formula, system, method, remark, result
otherwise H-covered Ge(001)-2×1, "reaction I* + H* → HI(g) (recombinative desorption) at the two atoms of one dimer (Ge-I and Ge-H), 2.56 nm² cell", HSE06-D3(BJ)//r2SCAN+rVV10, r2SCAN+rVV10 missed its lab check on barriers; no saddle was found, E_a 2.51 eV
"hydroxylated (101) surface of α-cristobalite SiO2, 4.9 OH nm⁻², all single silanols", "reaction O-Mn(C5H5)* + H2 → O-MnH* + CpH (co-reactant's ligand exchange; following O-H* + MnCp2 → O-Mn(C5H5)* + CpH; the grafted Mn is bonded to one O and one OH of the surface), 1.63 nm² cell", r2SCAN+rVV10, this method missed its lab check on barriers; a lower path may exist; a second program differs on some of this step's energies; the reference surface isn't in its lowest form; the reference surface relaxed to a lower form, "E_a (relative to the adsorbed state) 1.09 eV; ΔE‡ measured from the infinitely separated reactants 1.02 eV; reverse barrier from the adsorbed products 0.60 eV; overall barrier height, largest energy difference between any state and a later, higher one, counting desorption 1.27 eV"
Si(111):H, "reaction CH3(g) + H* → CH4(g) (abstraction by a radical) at a surface Si atom, 1.15 nm² cell", RPBE//r2SCAN+rVV10, r2SCAN+rVV10 missed its lab check on barriers, "E_a (relative to the adsorbed state) 0.05 eV; ΔE‡ measured from the infinitely separated reactants 0.08 eV; reverse barrier from the adsorbed products 1.34 eV; overall barrier height, largest energy difference between any state and a later, higher one, counting desorption 0.08 eV"
"Si0.5Ge0.5(100), with OH on each dimer's Si and H on its Ge, on alternate sides of the row", "etch step (*GeH)(*Si)2Si(OH) + HBr(g) → (*GeH)(*Si)SiBr(OH) + *SiH (HBr breaking the Si-Si back bond), at a site where one Si atom starts bonded to O at 1.66, Si at 2.35, Si at 2.37, Ge at 2.47 Å, 1.22 nm² cell", HSE06-D3(BJ)//r2SCAN+rVV10, r2SCAN+rVV10 missed its lab check on barriers; a lower path may exist; one random arrangement of the alloy; other bonds change too, "activation energy E_a, referenced to the adsorbed state 1.47 eV; relative energy of the transition state, with the separated reactants as zero 0.98 eV; activation energy of the reverse reaction 1.52 eV"
"hydroxylated α-Al2O3(0001), with 15.3 bridging OH per nm²", "reaction O-H* + O-La(OH)2* → (O)2La(OH)* + H2O (condensation; following O-H* + LaCp3 → O-La(C5H5)2* + CpH and then O-La(C5H5)2* + H2O → O-La(C5H5)(OH)* + CpH and then O-La(C5H5)(OH)* + H2O → O-La(OH)2* + CpH; the grafted La is bonded to one O and two OH of the surface), 1.37 nm² cell", rev-vdW-DF2//r2SCAN+rVV10, not checked against measurements, "E_a 0.57 eV; reverse barrier from the adsorbed products 0.08 eV; largest energy rise from any state to any later state along the reaction coordinate, including product desorption 1.49 eV"